Simulation summary

- Sr2MgIr4Sb3 (strontium magnesium iridium antimonide) (space group P-4m2, tetragonal), neutral native Mg interstitial, simulation box of 30 atoms: PBEsol density of electronic states g(E) within roughly 0.4 eV on either side of the Fermi level 0.454 states/eV per atom
- Cd2HgTe3 (space group Cm), neutral Cd vacancy (site 2 of 4), 36-atom cell, from the pure elements: r²SCAN energy of formation 2.69 eV
- HBiSe2O6 (space group Cmc21, orthorhombic), isolated sheet, N = 2 layers: r2SCAN+D3(BJ) (remark: doubtful: the cell may not be fully relaxed) cleavage energy E_cl 0.17 J m⁻²
- ZnGeN2 (zinc germanium nitride) (space group R3m, rhombohedral), (11-20) surface plane, 6.4 Å slab: HSE06 valence band maximum below the vacuum level 6.29 eV
- NiZrGeAs (space group P4/nmm, tetragonal), Pt-for-Ni substitution, site fraction 1/8: PBEsol (remark: doubtful: two programs disagree under PBEsol) cell spin magnetic moment 1.253 Bohr magnetons
- TlTaSe3 (thallium tantalum selenide) (space group Pnma, orthorhombic), (010) surface plane, 7.2 Å slab: TM valence band maximum below the vacuum level 5.63 eV
- Ge2Si5C (space group I-4): PBE0 calculated energy band gap 1.48 eV
- TaMoS3Se (space group P3m1), Bi substituting for Se (next to 3 Ta), 1 in 6: HISS density of electronic states g(E) within roughly 0.4 eV on either side of the Fermi level 0.255 states/eV per atom
- Ta2NbN3 (space group Amm2), neutral Ta-on-Nb antisite, 30-atom cell, from the pure elements: MACE-MPA-0 (machine-learned potential) energy of formation -0.06 eV
- Hf-Zr-In compound HfZr5In6 (space group Immm, orthorhombic): r2SCAN+SOC (remark: doubtful: it includes the strain energy of another functional's geometry) ΔE_f -0.41 eV per atom
- K2Pb2O3 (potassium lead oxide) (space group I213, cubic), Bi-for-Pb substitution, site fraction 1/8: LDA calculated widest gap in the density of states around E_F 1.247 eV, calculated energy separation between the highest filled and lowest empty states 0.000 eV
- TiRu5Si4 (titanium ruthenium silicide) (space group P4/mmm, tetragonal), (101) surface plane, 8.6 Å slab: r²SCAN E_surf 2.69 J m⁻²
- TaNb11 (space group Immm), (001) surface, 14.8 Å film: r²SCAN nearest-neighbor distance averaged over all atoms 2.796 Å, vertical distance between the film's topmost and bottommost nuclei 12.90 Å, shortest interatomic distance d_min 2.739 Å
- Sc-Pt-Ga-Al compound Sc3PtGa2Al3 (space group P-62m, hexagonal), neutral native Al interstitial, simulation box of 27 atoms: r2SCAN+SOC density of electronic states g(E) within roughly 0.4 eV on either side of the Fermi level 0.361 states/eV per atom
- PdF4 (palladium tetrafluoride) (space group Fdd2, orthorhombic), (100) surface plane, 13.8 Å slab: HISS conduction band minimum below the vacuum level 8.58 eV
- Sc4In2Al2ON7 (space group Cm), close pair: r²SCAN (remark: doubtful) binding energy E_b of the defect pair (negative for attraction) 0.367 eV